| crystal | space group | method | density of states at the Fermi energy [per eV per atom] |
|---|---|---|---|
| Ru2Sc3Y | P4/mmm, tetragonal | r2SCAN | 0.73 |
| Ru19Nd5P12 | P-62m, hexagonal | r2SCAN | 0.45 |